Simulation summary

## I2Lu2Pb [#166], -2.25% biaxial (0001) strain at constant perpendicular cell length
HSE06+D3(BJ) results
remark: doubtful: the gap is so narrow that the bands may be crossed or inverted
theoretical band-gap energy: 0.05 eV

## Sr2BiNbO6 [C2/m], on the lattice of Ba2BiNbO6
r²SCAN results
theoretical band-gap energy: 2.43 eV

## ordered Mg0.25Zn0.25Hg0.5O [#2]
TASK results
theoretical band-gap energy: 2.27 eV

## ordered KAgSe0.5Te0.5 [#187]
HISS results
theoretical band-gap energy: 1.07 eV

## MoTa7 [#65], -1.6% equibiaxial strain in (010)
PBEsol results
theoretical band-gap energy: 0.00 eV

## Co2NiSn2 [#156]
HSE06 results
theoretical band-gap energy: 0.00 eV

## ordered Hg0.2Zn0.8Se0.4Te0.6 [#160]
PBEsol results
theoretical band-gap energy: 0.20 eV

## Ge7SiSn4 [#156]
WC results
theoretical band-gap energy: 0.00 eV